Simulation summary

1. Cu2MnIn (Fm-3m): GGA-PBEsol crystallographic density D<sub>x</sub> 8.718 g/cm^3, average distance from each atom to its closest neighbor 2.638 Å, unit-cell edge length a 6.093 Å, average distance from Cu to its 8 nearest neighbors 2.638 Å; vs experiment: density = 8.24 g/cm³ (Heusler), a = 6.206 Å (L21, 298 K)
2. monoclinic SnGe<sub>3</sub>Se<sub>2</sub>S<sub>2</sub> (No. 6): rev-vdW-DF2 unit-cell edge length a 4.338 Å, b 3.874 Å, unit-cell parameter c 11.03 Å, crystallographic density D<sub>x</sub> 5.005 g/cm^3, average distance from each atom to its closest neighbor 2.508 Å, conventional-cell β 90.45 degrees
3. indium sulfide (In<sub>2</sub>S<sub>3</sub>), 2D sheet, bilayer, parallel stacking, S above subsurface S: PBE+D3(BJ) EA 5.84 eV
4. cubic Tl<sub>2</sub>TeCl<sub>6</sub> (No. 225): GGA-PBE (remark: doubtful: it includes the strain energy of another functional's geometry) enthalpy of formation -0.77 eV per atom
5. InSe, sheet: optB86b-vdW EA 4.59 eV
6. tungsten diselenide (WSe<sub>2</sub>), 2D sheet: HSE (remark: doubtful: the step to a band edge, which was taken from another method's bands, may not hold here) E<sub>vac</sub> − E<sub>VBM</sub> 5.52 eV
7. orthorhombic Pd<sub>2</sub>GeSi (No. 31): revPBE (remark: doubtful: it includes the strain energy of another functional's geometry) enthalpy of formation -0.46 eV per atom
8. TiSSe, 2D sheet: PBE+D3(BJ) enthalpy of formation -1.17 eV per atom
9. Ti2MoWSe2S2 (P3m1), 1 + 1 superlattice: GGA-PBEsol mean atomic volume 15.1 Å3/atom
10. orthorhombic In<sub>2</sub>Al<sub>2</sub>SbAsP<sub>2</sub> (No. 25), superlattice with 1/1 periodicity: GGA-PBE (remark: doubtful) hole effective mass (harmonic mean over directions) 0.376 mₑ
11. PbTl<sub>2</sub>GeTe<sub>2</sub>, 2D sheet, 2L, θ = 180°, Te atop Tl: PBE+D3(BJ) (remark: doubtful) WF 4.99 eV
12. CdSiSeTe<sub>2</sub>, 2D sheet, 180°-twisted bilayer, Te-on-Te stacking: rSCAN (remark: doubtful) electronic density of states near the Fermi level (within about 0.2 eV) 0.345 states/eV per atom
13. NbSe2, sheet, two layers, parallel, Se over Se: DFT-LDA WF 5.83 eV
14. hexagonal MoSiC<sub>2</sub> (No. 186): DFT-LDA mean atomic volume 11.2 Å3/atom
15. orthorhombic CdZnSeS (No. 25), superlattice with 3/3 periodicity: GGA-PBE average distance from S to its 4 nearest neighbors 2.480 Å
16. NbWMo6 (Pmmm), 1 + 1 superlattice: GGA-PBE average distance from Nb to its 8 nearest neighbors 2.769 Å
17. cubic MnCo<sub>3</sub> (No. 221): r²SCAN (remark: doubtful) mean atomic volume 10.0 Å3/atom
18. orthorhombic Cd<sub>3</sub>SSe<sub>2</sub> (No. 44): RPBE (remark: doubtful: it includes the strain energy of another functional's geometry) enthalpy of formation -0.60 eV per atom
19. LaYRh2As2 (Imm2), 1 + 1 superlattice: r²SCAN calculated energy gap 0.00 eV
20. VAsBr, sheet, two layers, turned 180°, As over V: DFT-LDA (remark: doubtful) WF 4.42 eV
21. tetragonal Pt<sub>2</sub>CuAl (No. 123): EAM (force field) (remark: doubtful: it relaxed to a cell whose proportions differ from the given one's by over 8%) mean atomic volume 14.0 Å3/atom
22. tetragonal CoPtSi<sub>2</sub> (No. 99): GGA-PBE (remark: doubtful: it includes the strain energy of another functional's geometry) enthalpy of formation -0.46 eV per atom
23. PtClBr, 2D sheet, 180°-twisted bilayer, Br-on-Br stacking: PBE+D3(BJ) electronic density of states near the Fermi level (within about 0.2 eV) 1.887 states/eV per atom, interlayer binding energy of the bilayer 0.381 J/m^2
24. HfTiSi2 (Pmc21), 1 + 1 superlattice: GGA-PBE electronic density of states near the Fermi level (within about 0.4 eV) 0.360 states/eV per atom
25. orthorhombic La<sub>3</sub>Sc (No. 44): MACE-MPA-0 (machine-learned potential) enthalpy of formation 0.06 eV per atom
26. Cd2MgZnS2Se2 (P3m1), 3 + 3 superlattice: GGA-PBEsol crystallographic density D<sub>x</sub> 4.548 g/cm^3, average distance from each atom to its closest neighbor 2.450 Å, unit-cell edge length a 4.106 Å, unit-cell parameter c 40.25 Å, average distance from Zn to its 4 nearest neighbors 2.447 Å, average distance from Mg to its 4 nearest neighbors 2.512 Å
27. monoclinic In<sub>2</sub>AlGaP<sub>4</sub> (No. 7), superlattice with 2/2 periodicity: HSE06@PBE calculated energy gap 1.75 eV; vs experiment: Al0.25Ga0.25In0.5P (alloy, F-43m): band gap = 2.25 eV (disordered alloy, at direct-indirect crossover composition)
28. monoclinic ZrSiN<sub>2</sub>O (No. 9): GGA-PBEsol mean atomic volume 15.3 Å3/atom
29. orthorhombic Sc<sub>2</sub>TaNbO<sub>8</sub> (No. 51), superlattice with 2/2 periodicity: GGA-PBE mean atomic volume 12.2 Å3/atom
30. tetragonal InGaSb<sub>2</sub> (No. 115), superlattice with 2/2 periodicity: GGA-PBE (remark: doubtful) Debye temperature Θ<sub>D</sub> from the average sound velocity 195.9 K
31. monoclinic Ga<sub>2</sub>AsP (No. 11), superlattice with 2/2 periodicity: DFT-LDA calculated energy gap 0.37 eV; vs experiment: GaP0.5As0.5 (alloy, F-43m): band gap = 2.05 eV
32. SnSSe, 2D sheet, 2L, parallel orientation, Se eclipsing Se: PBEsol+D3(BJ)+SOC (remark: doubtful) E<sub>vac</sub> − E<sub>VBM</sub> 6.21 eV